[ωB97X-D3(BJ)] gaseous W(CO)3(NH3)⁻, doublet, anion of: amminetricarbonyltungsten: largest C-W-N angle = 172 degrees